Simulation summary

HSEsol predicts that the LiNbO3-type MgSnO3(11-20) surface (5.3-Å-thick slab) has a calculated minimum direct energy gap of 2.959 eV.
HSE06 gives the BaGaAlTe4(100) surface in P4/nbm (12.6-Å-thick slab) a calculated minimum direct energy gap of 2.211 eV.